Calculated properties

BLYP run on rock-salt LiCl [Fm-3m, No. 225], -1% uniaxial strain along [111] finished: computed minimum vertical band gap = 6.154 eV; vs experiment: unstrained LiCl (rock salt, Fm-3m): band gap = 9.4 eV (mostly low-temperature values)
rSCAN run on CuF2, sheet, +1.2% biaxial strain in its plane finished: valence band maximum below the vacuum level = 8.0 eV
r2SCAN+rVV10 run on cubic Pb2NbZrO6 [Fm-3m, No. 225] finished: near-Fermi-level density of states (DOS, window half-width ≈ 0.2 eV) = 0.390 states/eV per atom
MACE-MPA-0 (machine-learned potential) run on orthorhombic NbZr3O8 [Pmmm, No. 47] finished: softest optical mode frequency at q = 0 (negative if unstable) = -200.4 cm^-1